Simulation summary

Formula	Symmetry	expt.	Theory	Shear modulus [GPa]	Young's modulus [GPa]	Poisson ratio	Density [g/cm³]	Hydrostatic bulk modulus [GPa]	Universal anisotropy index
Heusler YCu$_2$In	-	-	r2SCAN meta-GGA	42.1	110	0.31	7.66	94.4	0.13
SrNi$_3$B	Imma, no. 74	-	r2SCAN meta-GGA	50.5	131	0.29	6.22	106	0.42
SrCuSF	P4/nmm, no. 129	-	r2SCAN meta-GGA	37.0	95.3	0.29	5.01	74.1	0.41
AuSnP2	C2/m	-	r2SCAN meta-GGA	40.4	102	0.26	7.50	64.1	2.2
Tl$_2$Sn$_2$S$_3$	C2/c, no. 15	Tl2Sn2S3 (monoclinic): density = 6.55 g/cm³ (X-ray)	r2SCAN+rVV10	11.0	28.8	0.30	6.44	23.7	2.4
LaMg2Sn2	I4/mmm	-	r2SCAN meta-GGA	22.5	59.2	0.32	5.27	53.5	0.41
Mg2In2Se4S	P-3m1	-	r2SCAN+rVV10	17.2	45.0	0.30	4.65	36.9	1.3
HfTi8	I4/mmm	-	r2SCAN meta-GGA	40.3	108	0.34	5.78	110	2.1
K3PdH5	P4/mbm	-	r2SCAN meta-GGA	10.3	26.0	0.27	2.43	18.6	0.33
Y$_5$AuGa$_4$	P4/mmm, no. 123	-	r2SCAN meta-GGA	35.0	90.6	0.30	6.70	73.8	0.90
La$_3$PdPt$_2$In$_3$	P$\bar{6}$2m, no. 189	-	r2SCAN meta-GGA	31.8	85.3	0.34	9.65	88.5	0.59
Nb2VSi6	C222	-	r2SCAN meta-GGA	151	356	0.18	5.37	182	0.07
LaYCo$_2$Sn$_2$C	Cm, no. 8	-	r2SCAN meta-GGA	40.9	107	0.31	7.18	92.9	0.33
Y2IrB6	Pbam	-	r2SCAN meta-GGA	168	396	0.18	7.47	207	0.11
Ba2AlGe	P21/m	-	r2SCAN meta-GGA	18.1	44.7	0.23	4.40	27.6	0.71
Ca$_3$Ga$_3$Al	C2/m, no. 12	-	r2SCAN meta-GGA	30.8	75.8	0.23	3.49	47.0	0.44